Computed values

Q: What does rev-vdW-DF2 give for the reaction Rh(EtCp)(CO)2* + O* → Rh(CO)2* + cyclo[C(CH2CH3)(O)CHCHCHCH]* on Rh(111) (remark: the saddle is only one stage's, and another may be higher; DFT didn't follow the whole path)?
A: The length of the breaking Rh-C bond in the transition state is 2.84 angstrom, the C–O distance in the transition state, forming bond is 1.45 angstrom, the imaginary frequency of the transition state (magnitude, rigid slab) is 59 cm-1, the total net Bader charge of the adsorbed species in the TS geometry is -1.04 e and the zero-point energy correction to the forward activation energy is -0.06 eV.